DFT results

FeOCl-type zirconium nitride bromide; the Bethe-Salpeter equation (on r²SCAN's bands); binding energy of the lowest singlet exciton by the Bethe-Salpeter equation 0.298 eV; height of the first bright exciton above the lowest singlet 0.000 meV; total oscillator strength of the first bright exciton 0.53 per nm³
Rb2Ga2As2O7 (space group P-3m1), gap: G0W0; the Bethe-Salpeter equation (on r²SCAN's bands); binding energy of the lowest singlet exciton by the Bethe-Salpeter equation 1.475 eV; height of the first bright exciton above the lowest singlet 0.000 meV; separation of the lowest singlet from the first that isn't dark 0.000 meV; total oscillator strength of the first bright exciton 4.33 per nm³; best-polarised oscillator strength of the first bright exciton 6.5 per nm³; height of the lowest singlet exciton above the lowest triplet 886.0 meV
Cs2RbNa2H5 (space group I4/mmm); the Bethe-Salpeter equation (on r²SCAN's bands); binding energy of the lowest singlet exciton by the Bethe-Salpeter equation 0.941 eV; height of the first bright exciton above the lowest singlet 0.000 meV; separation of the lowest singlet from the first that isn't dark 0.000 meV; total oscillator strength of the first bright exciton 1.48 per nm³; best-polarised oscillator strength of the first bright exciton 2.2 per nm³; height of the lowest singlet exciton above the lowest triplet 369.8 meV
CuNb3O8 (space group P21/c); the Bethe-Salpeter equation (on r²SCAN's bands); binding energy of the lowest singlet exciton by the Bethe-Salpeter equation 0.269 eV; separation of the lowest singlet from the first that isn't dark 16 meV; height of the lowest singlet exciton above the lowest triplet 25.2 meV
NbSbO4 (space group Cc); the Bethe-Salpeter equation (on r²SCAN's bands); binding energy of the lowest singlet exciton by the Bethe-Salpeter equation 0.273 eV; height of the lowest singlet exciton above the lowest triplet 7.9 meV
tetrachlorogermane (GeCl4) (space group P-43m); the Bethe-Salpeter equation (on r²SCAN's bands); binding energy of the lowest singlet exciton by the Bethe-Salpeter equation 2.068 eV; height of the first bright exciton above the lowest singlet 511 meV; total oscillator strength of the first bright exciton 1.23 per nm³; height of the lowest singlet exciton above the lowest triplet 424.0 meV
CHF (space group Amm2); the Bethe-Salpeter equation (on r²SCAN's bands); binding energy of the lowest singlet exciton by the Bethe-Salpeter equation 1.634 eV; height of the first bright exciton above the lowest singlet 0.000 meV; total oscillator strength of the first bright exciton 1.73 per nm³; height of the lowest singlet exciton above the lowest triplet 269.2 meV
cubic perovskite caesium calcium hydride; the Bethe-Salpeter equation (on r²SCAN's bands); binding energy of the lowest singlet exciton by the Bethe-Salpeter equation 0.605 eV; height of the first bright exciton above the lowest singlet 37 meV; separation of the lowest singlet from the first that isn't dark 37 meV; total oscillator strength of the first bright exciton 7.33 per nm³; best-polarised oscillator strength of the first bright exciton 7.3 per nm³; height of the lowest singlet exciton above the lowest triplet 334.8 meV
BaCaO2 (space group P4/mmm); the Bethe-Salpeter equation (on r²SCAN's bands); binding energy of the lowest singlet exciton by the Bethe-Salpeter equation 0.429 eV; height of the lowest singlet exciton above the lowest triplet 30.7 meV
RbNbCl6 (space group F-43m); the Bethe-Salpeter equation (on r²SCAN's bands); binding energy of the lowest singlet exciton by the Bethe-Salpeter equation 1.822 eV; height of the first bright exciton above the lowest singlet 619 meV; total oscillator strength of the first bright exciton 0.79 per nm³; height of the lowest singlet exciton above the lowest triplet 279.8 meV
LiBeB4N5 (space group Cmcm); the Bethe-Salpeter equation (on r²SCAN's bands); binding energy of the lowest singlet exciton by the Bethe-Salpeter equation 0.863 eV; height of the first bright exciton above the lowest singlet 75 meV; separation of the lowest singlet from the first that isn't dark 75 meV; total oscillator strength of the first bright exciton 8.20 per nm³; best-polarised oscillator strength of the first bright exciton 24.6 per nm³; height of the lowest singlet exciton above the lowest triplet 134.3 meV
K2CuVO5 (space group P21/m); the Bethe-Salpeter equation (on r²SCAN's bands); binding energy of the lowest singlet exciton by the Bethe-Salpeter equation 1.670 eV; height of the first bright exciton above the lowest singlet 1161 meV; separation of the lowest singlet from the first that isn't dark 736 meV; height of the lowest singlet exciton above the lowest triplet 313.8 meV
Rb3IF2 (space group P-3m1); the Bethe-Salpeter equation (on r²SCAN's bands); binding energy of the lowest singlet exciton by the Bethe-Salpeter equation 0.713 eV; height of the first bright exciton above the lowest singlet 0.000 meV; total oscillator strength of the first bright exciton 0.18 per nm³; height of the lowest singlet exciton above the lowest triplet 55.7 meV
NaScIn2F6 (space group Fm-3m); the Bethe-Salpeter equation (on r²SCAN's bands); binding energy of the lowest singlet exciton by the Bethe-Salpeter equation 0.517 eV; height of the first bright exciton above the lowest singlet 78 meV; total oscillator strength of the first bright exciton 10.13 per nm³; best-polarised oscillator strength of the first bright exciton 10.1 per nm³
NaAgTiF6 (space group P312); the Bethe-Salpeter equation (on r²SCAN's bands); binding energy of the lowest singlet exciton by the Bethe-Salpeter equation 1.590 eV; height of the first bright exciton above the lowest singlet 124 meV; total oscillator strength of the first bright exciton 0.71 per nm³; height of the lowest singlet exciton above the lowest triplet 101.1 meV
Cs2NaSbCl6 double perovskite; the Bethe-Salpeter equation (on r²SCAN's bands); binding energy of the lowest singlet exciton by the Bethe-Salpeter equation 0.859 eV; height of the first bright exciton above the lowest singlet 0.000 meV; total oscillator strength of the first bright exciton 2.79 per nm³; height of the lowest singlet exciton above the lowest triplet 1039.8 meV